Computed values

Ru on Zn's site in Zn4SeS3 [P-43m] (an ordered alloy) was studied in DD-RSH-CAM, where its distance between Ru and its nearest neighbor S in the +2 charge state equals 2.22 Å, its off-center displacement of Ru (charge state +2) equals 0.01 Å, its distance between Ru and its nearest neighbor S in the +1 charge state equals 2.27 Å, its off-center displacement of Ru (charge state +1) equals 0.17 Å, its distance between Ru and its nearest neighbor S in the 0 charge state equals 2.41 Å and its off-center displacement of Ru (charge state 0) equals 0.09 Å.